DFT results

- YInSSe$_2$, ultrathin sheet: WC calculated widest gap near the Fermi level 1.683 eV, calculated gap between filled and empty levels 1.683 eV
- ordered Mg$_{0.5}$Zn$_{0.5}$Se (R$\bar{3}$m), neutral native Mg interstitial, supercell size: 28 atoms: DFT-PBEsol calculated widest gap near the Fermi level 0.409 eV
- MgZnTe2 (R3m): PBE+D3 calculated widest gap near the Fermi level 1.423 eV, calculated gap between filled and empty levels 1.423 eV
- PtSe$_2$, I substituting for Se in a sheet, sublattice concentration 1/24: DFT-PBE calculated widest gap near the Fermi level 1.262 eV, calculated gap between filled and empty levels 0.000 eV
- La3ScO6 (Amm2): TPSS calculated widest gap near the Fermi level 3.836 eV, calculated gap between filled and empty levels 3.836 eV
- ScPb$_2$TaO$_6$ (Amm2), In substituting for Pb, sublattice concentration 1/8: r²SCANh (remark: doubtful) calculated widest gap near the Fermi level 1.512 eV
- Ga2NbSbO8 (Cm), Sn substituting for Ga (site 2 of 2), 1 in 8: r²SCAN+rVV10 calculated widest gap near the Fermi level 2.593 eV, calculated gap between filled and empty levels 0.000 eV
- ordered AgGaS$_{1.5}$Te$_{0.25}$Se$_{0.25}$ (P1): revPBE+D3(BJ) calculated widest gap near the Fermi level 0.770 eV, calculated gap between filled and empty levels 0.770 eV
- β-Si$_3$N$_4$ (P6$_3$/m), neutral Si vacancy, supercell size: 28 atoms: DFT-PBE (remark: doubtful: the moment doesn't fit the electron count, so bands are partly filled on this k-mesh) calculated widest gap near the Fermi level 3.392 eV, calculated gap between filled and empty levels 0.000 eV; vs lab value: undoped Si3N4 (amorphous): band gap = 4.8 eV (photoelectron spectroscopy)
- Ta$_2$O$_5$ (Cmmm): SCAN calculated widest gap near the Fermi level 2.568 eV, calculated gap between filled and empty levels 2.568 eV; vs lab value: Ta2O5 (phase not stated): band gap = 4.0 eV
- ZrSiC$_2$ (P3m1): DFT-HSE06 calculated widest gap near the Fermi level 1.527 eV, calculated gap between filled and empty levels 1.527 eV
- HfSnSSe$_3$ (P3m1): WC calculated widest gap near the Fermi level 0.216 eV, calculated gap between filled and empty levels 0.216 eV
- Sb$_6$SeTe$_8$ (P1), neutral Te vacancy (site 2 of 8), supercell size: 30 atoms: DFT-HSE06 calculated widest gap near the Fermi level 0.542 eV, calculated gap between filled and empty levels 0.542 eV
- Ba3Mn2O8 (R-3m), neutral O vacancy (5-fold site), 26-atom cell: DFT-r2SCAN calculated widest gap near the Fermi level 0.573 eV, calculated gap between filled and empty levels 0.573 eV
- Pb2HfTiO6 (Cm): DFT (LDA) calculated widest gap near the Fermi level 2.394 eV, calculated gap between filled and empty levels 2.394 eV
- CaSeO$_4$ (I4$_1$/a), Cd substituting for Ca, sublattice concentration 1/4: HSE06@PBE calculated widest gap near the Fermi level 4.624 eV, calculated gap between filled and empty levels 4.624 eV